Computed values

A neutral N atom on Sb's site in bare GaSb(110) surface (A = 1.58 nm² per surface cell) was studied in r²SCAN+rVV10, where its mean length of the N atom's bonds to the host (in the top atomic layer) equals 1.91 Å, its mean length of the N atom's bonds to the host (in the second atomic layer) equals 2.04 Å, its mean length of the N atom's bonds to the host (in the third atomic layer) equals 2.07 Å, its mean length of the N atom's bonds to the host (in the fourth atomic layer) equals 2.07 Å and its mean length of the N atom's bonds to the host (in the sixth atomic layer) equals 2.08 Å. Within r²SCAN+rVV10, a neutral N atom on Si's site in clean Si(001)-2×1 with its top two layers of Ge (A = 2.36 nm² per surface cell) is found to have a mean length of the N atom's bonds to the host (in the ninth atomic layer) of 1.84 Å.